Calculations on conduction electrons in Sr₃B₂O₆ [#167] with HSE06 with spin–orbit coupling yield a highest power factor over relaxation time (300 K) of 2.9 ×10¹⁰ W/(m K² s), a highest power factor over relaxation time (600 K) of 8.1 ×10¹⁰ W/(m K² s) and a highest power factor over relaxation time (900 K) of 15 ×10¹⁰ W/(m K² s).
Calculations on Ga₃CuAs₂Se₂ [#115] with r2SCAN with spin–orbit coupling (remark: The undoped crystal's own electrons and holes change the coefficient by 10 μV/K or more up to 10¹⁹ per cm³ at 600 K and up to 10²⁰ at 900 K, and the second set's often at heavier doping and lower temperature too. Those values, of which some even have their sign reversed, hang on the gap, and on giving electrons and holes the same relaxation time. r2SCAN usually makes a gap too narrow. HSE06 gives these bands a gap of 0.91 eV) yield a undoped Seebeck coefficient (300 K) of -360 μV/K, a undoped Seebeck coefficient (600 K) of -179 μV/K and a undoped Seebeck coefficient (900 K) of -145 μV/K.
With DFT (r2SCAN), we obtain for HgCu₂O₄ [#141] a vibrational free energy (50 K) of 63 meV/atom, a vibrational free energy (100 K) of 60 meV/atom, a vibrational free energy (200 K) of 47 meV/atom, a vibrational free energy (298 K) of 26 meV/atom, a vibrational free energy (600 K) of -73 meV/atom and a vibrational free energy (1000 K) of -260 meV/atom.
With DFT (r2SCAN), we obtain for EuZn2As2 [P-3m1] a mean phonon frequency of 132 cm-1, a Debye temperature of the mean phonon frequency of 254 K, a widest phonon gap of 16 cm-1, a zero point energy of 24.6 meV/atom and an isochoric specific heat at 298 K of 0.277 J/(g K).
With hybrid DFT (HSE06), we obtain for alluaudite-type Na₃In₂P₃O₁₂ an electronic permittivity of 2.68, a refractive index of 1.64, a birefringence of 0.021, a reflectance below the gap of 0.058 and an electronic polarisability of 20.6 Å³ per formula unit.
Calculations on HoRbS₂ [#166] with r2SCAN+rVV10 yield a mean on site force constant (Rb) of 41 N/m, a mean on site force constant (Ho) of 137 N/m and a mean on site force constant (S) of 100 N/m.
Calculations on TaN [#109] with r2SCAN with spin–orbit coupling (remark: The undoped crystal's own electrons and holes change the coefficient by 10 μV/K or more up to 10¹⁸ per cm³ at 600 K and up to 10¹⁹ at 900 K, and the second set's often at heavier doping and lower temperature too. Those values hang on the gap, and on giving electrons and holes the same relaxation time. r2SCAN usually makes a gap too narrow. HSE06 gives these bands a gap of 0.75 eV) yield a undoped carriers of each sign (300 K) of 4.4e+14 per cm³, a undoped carriers of each sign (600 K) of 2.3e+17 per cm³ and a undoped carriers of each sign (900 K) of 2.8e+18 per cm³.
Calculations on SrPtP₂O₈ [#12] with DFT (r2SCAN) yield a static dielectric constant of 11.9.